DFT results

r2SCAN predicts that the (101) surface of Mo2N (I41/amd) has a surface energy σ of 2.31 J m-2.
r2SCAN+rVV10 with HSE06 band edges gives sodium iodide (100) [Fm-3m] deposited on calcium telluride (100) [Fm-3m] a hole barrier from NaI into CaTe of -1.92 eV and an electron barrier from CaTe into NaI of 0.527 eV.
r2SCAN+rVV10 with HSE06 band edges predicts that lanthanum oxyselenide (0001) [P-3m1] deposited on alumina(0001) [R-3c] has a hole barrier from La2O2Se into Al2O3 of 1.93 eV and an electron barrier from Al2O3 into La2O2Se of -3.00 eV.
r2SCAN gives orthorhombic Ga3Zr2 (Fdd2) a bulk modulus of 122 GPa.
HSE06 with r2SCAN's spin-orbit shift gives PtO2 on phosphorene a calculated energy gap of phosphorene of 1.55 eV and a calculated energy gap of PtO2 of 3.43 eV.
r2SCAN+rVV10 gives platinum(111) [Fm-3m] on thallium(I) oxide (0001) [R-3m] a shortest nearest-neighbor distance across the interface of 2.69 Å and an interface dipole potential of 1.82 eV.
r2SCAN+rVV10 predicts that V3Sn(100) [Pm-3n] on magnesium cyanamide (01-12) [R-3m] has a shortest nearest-neighbor distance across the interface of 2.08 Å and an interface dipole potential of 0.746 eV.
r2SCAN+rVV10 with HSE06 band edges gives tin dioxide (100) [P4_2/mnm] deposited on gallium arsenide (110) [F-43m] a hole barrier from SnO2 into GaAs of -3.18 eV and an electron barrier from GaAs into SnO2 of -1.64 eV.
r2SCAN+rVV10 gives C2/m Pt3Si(110) on Ccce AuSn4(010) an ideal work of separation (W_sep) of 1.95 J m-2, a shortest nearest-neighbor distance across the interface of 2.65 Å and a Φ(Pt3Si) − Φ(AuSn4) of 1.15 eV.
r2SCAN+rVV10 gives lanthanum scandate (100) covered by chromium(110) a metal–substrate distance of 1.41 Å.
r2SCAN+rVV10 predicts that potassium antimonide (10-10) [P6_3/mmc] on molybdenum ditelluride (0001) [P6_3/mmc], coincidence cell 2 has an ideal work of separation (W_sep) of 0.286 J m-2, a shortest nearest-neighbor distance across the interface of 3.36 Å and an interface dipole potential of -1.87 eV.
r2SCAN+rVV10 gives N-terminated ditantalum nitride (11−21) covered by sodium(110) a separation work of 0.890 J m-2, an adhesion work (no more than twice the surface energy of the metal) of 0.526 J m-2, a Young contact angle θY of 0 ° and a metal–substrate distance of 1.81 Å.
HSE06 + SOC gives the junction between Al0.3125Ga0.6875As0.125P0.875 and aluminum phosphide, pseudomorphic on GaP(001) an electron barrier from Al0.3125Ga0.6875As0.125P0.875 into AlP of -0.423 eV, a hole barrier from Al0.3125Ga0.6875As0.125P0.875 into AlP of 0.528 eV, a calculated energy gap of Al0.3125Ga0.6875As0.125P0.875 of 2.10 eV and a calculated energy gap of AlP of 2.20 eV.
r2SCAN+rVV10 with HSE06 band edges predicts that Ba2ZnO3(001) [C2/c] deposited on barium titanate (100) [P4mm] has a hole barrier from Ba2ZnO3 into BaTiO3 of -0.544 eV and an electron barrier from BaTiO3 into Ba2ZnO3 of 0.640 eV.
r2SCAN+rVV10 with HSE06 band edges gives aluminum antimonide (110) [F-43m] deposited on strontium orthovanadate (01-12) [R-3m] a hole barrier from AlSb into Sr3V2O8 of 3.51 eV and an electron barrier from Sr3V2O8 into AlSb of -0.170 eV.
r2SCAN+rVV10 gives potassium zinc fluoride (110) [Pm-3m] on RbTmS2(10-14) [R-3m] an ideal work of separation (W_sep) of 0.664 J m-2, a shortest nearest-neighbor distance across the interface of 2.19 Å and an interface dipole potential of -0.141 eV.
r2SCAN+rVV10 with HSE06 band edges gives MgMoN2(10-14) [P6_3/mmc] deposited on magnesium oxide (100) [Fm-3m], coincidence cell 2 a hole barrier from MgMoN2 into MgO of 3.44 eV and an electron barrier from MgO into MgMoN2 of -1.97 eV.
r2SCAN+rVV10 gives barium titanate (010) [Amm2] on strontium titanate (100) [Pm-3m], coincidence cell 3 an ideal work of separation (W_sep) of 1.24 J m-2, a shortest nearest-neighbor distance across the interface of 1.93 Å and an interface dipole potential of -0.578 eV.
r2SCAN+rVV10 gives Pn-3m SiC2N4(100) on F-43m YNiBi(110), fit 3 an ideal work of separation (W_sep) of 1.53 J m-2, a shortest nearest-neighbor distance across the interface of 1.98 Å and an interface dipole potential of 2.18 eV.
r2SCAN+rVV10 predicts that Pca21 HfO2(100) on P-3m1 Ge2As2Te5(0001) has an ideal work of separation (W_sep) of 0.183 J m-2, a shortest nearest-neighbor distance across the interface of 3.06 Å and an interface dipole potential of 0.379 eV.
HSE06 with r2SCAN's spin-orbit shift predicts that a vertical magnesium hydroxide/W0.25Mo0.75Se2 heterostructure of monolayers has a calculated energy gap of W0.25Mo0.75Se2 of 1.78 eV and a calculated energy gap of Mg(OH)2 of 4.69 eV.
r2SCAN+rVV10 predicts that platinum(111) [Fm-3m] on indium borate (10-11) [R-3c], coincidence cell 2 has a shortest nearest-neighbor distance across the interface of 2.12 Å and an interface dipole potential of 0.563 eV.
r2SCAN+rVV10 gives orthorhombic ZrGe2 (Cmcm) a r2SCAN+rVV10 work of adhesion to MgO(001) of 0.68 J m-2, an excess energy per unit area of the interface with MgO(001) (r²SCAN with rVV10 nonlocal correlation) of 2.08 J m-2 and an adhesion-to-cohesion ratio for contact with MgO(001) at the r²SCAN-rVV10 level of 0.23.
r2SCAN+rVV10 predicts that aluminum(100) [Fm-3m] on La3TaO7(001) [Cmcm] has a shortest nearest-neighbor distance across the interface of 1.78 Å and an interface dipole potential of 1.40 eV.
r2SCAN+rVV10 gives hafnium nitride (100) [Fm-3m] on CuAu3(100) [Pm-3m] an ideal work of separation (W_sep) of 2.59 J m-2, a shortest nearest-neighbor distance across the interface of 2.76 Å and a Φ(HfN) − Φ(CuAu3) of -2.89 eV.
r2SCAN+rVV10 with HSE06 band edges gives titanium dioxide (101) [I4_1/amd] deposited on aluminum antimonide (110) [F-43m] a hole barrier from TiO2 into AlSb of -2.89 eV and an electron barrier from AlSb into TiO2 of -0.855 eV.
r2SCAN+rVV10 with HSE06 band edges gives Bi2Al4O9(010) [Pbam] deposited on copper indium sulfide (110) [I-42d] a hole barrier from Bi2Al4O9 into CuInS2 of -2.20 eV and an electron barrier from CuInS2 into Bi2Al4O9 of 0.466 eV.
r2SCAN+rVV10 predicts that technetium(10-11) [P6_3/mmc] on hafnium oxide (010) [Pbca] has a shortest nearest-neighbor distance across the interface of 2.02 Å and an interface dipole potential of 0.755 eV.
r2SCAN+rVV10 gives niobium nitride (100) [Fm-3m] on magnesium oxide (100) [Fm-3m], coincidence cell 2 a shortest nearest-neighbor distance across the interface of 2.13 Å and an interface dipole potential of 1.50 eV.
r2SCAN+rVV10 with HSE06 band edges predicts that AlGaN2(010) [Pmc2_1] [wurtzite (10-10)] deposited on calcium magnesium nitride (0001) [P-3m1] has a hole barrier from AlGaN2 into CaMg2N2 of -1.26 eV and an electron barrier from CaMg2N2 into AlGaN2 of -0.181 eV.
r2SCAN+rVV10 with HSE06 band edges gives MgAs4(101) [P4_12_12] deposited on gallium arsenide (100) [F-43m], coincidence cell 2 a hole barrier from MgAs4 into GaAs of -0.572 eV and an electron barrier from GaAs into MgAs4 of -0.475 eV.
r2SCAN+rVV10 predicts that P-1 HfZrO4(001) [baddeleyite (001)] on R-3 MgTiO3(01-12) has an ideal work of separation (W_sep) of 2.61 J m-2, a shortest nearest-neighbor distance across the interface of 1.89 Å and an interface dipole potential of 0.228 eV.